Calculated properties

Task: estimate the r2SCAN+U result for Mg2MoO4 (P4122).
Answer: V/N 11.3 Å³ per atom

Task: estimate the r2SCAN result for PaBO4 (I41/a).
Answer: V/N 10.0 Å³ per atom